r2SCAN+rVV10 gives C14H10CdN12S2 (C2/c) a hole mass (along c) of 3.8 m_e and a hole mass (normal to the bc plane) of 43 m_e.
r2SCAN predicts that Sr5Ga3 (I4/mcm) has a magnetisation of 0.022 T and a spin polarisation at Fermi level of 46 %.
r2SCAN+rVV10 gives C₇H₁₇NO₇S (P1̄) a nearest neighbours (H–O) of 0.98 Å, a nearest neighbours (H–N) of 1.04 Å, a nearest neighbours (C–H) of 1.09 Å, a nearest neighbours (O–S) of 1.45 Å and a nearest neighbours (C–N) of 1.49 Å.
r2SCAN predicts that NiRhIr (Imm2) has an energy of formation of 0.02 eV per atom.
r2SCAN shifted to the HSE06 gap predicts that Bi6TeO12 (R-3) has an onset of direct absorption at 1 per μm of 3.80 eV, a calculated onset above band gap of 0.21 eV, an onset of direct absorption at 10 per μm of 3.97 eV, a direct absorption at 589 nm of 0.00 per μm and an efficiency of an ideal solar cell 0.5 μm thick by direct absorption of 0.2 %.
r2SCAN predicts that Ba₂MgWN₄ (Pmmn) has a gap slope with pressure of 16.2 meV/GPa, a calculated gap slope with log volume of -1.41 eV, a calculated least direct gap slope with log volume of -1.13 eV and a hydrostatic bulk modulus of 87.3 GPa.
r2SCAN+rVV10 gives C₁₃H₉N₃O₅ (P2₁) an electrons per atom (filled shells, N 2p) of 2.5 and a band centre from the valence band top (filled shells, N 2p) of -7.08 eV.
r2SCAN gives Nb2PdCu (P4/mmm) a permittivity at 633 nm (ε1) of -14 and a permittivity at 633 nm (ε2) of 18.
r2SCAN+U gives BaMn₂O(PO₄)₂ (C2) an other spins edge below the valence band top of 0.87 eV and an other spins edge above the conduction band bottom of 1.66 eV.
r2SCAN predicts that CuReF₆ (P1̄) has a largest spin moment within a sphere of 1.32 μB.
HSE06 predicts that Y₃AuC₂ (P6₃/mmc) has a calculated least direct gap of 0.07 eV and a calculated band gap with spin-orbit coupling of 0.00 eV.
r2SCAN gives TiP₃TeO₁₂ (R3c) an elastic constant (C11) of 186 GPa, an elastic constant (C13) of 74.9 GPa, an elastic constant (C33) of 62.9 GPa, an elastic constant (C44) of 61.1 GPa and an elastic constant (C14) of -10.4 GPa.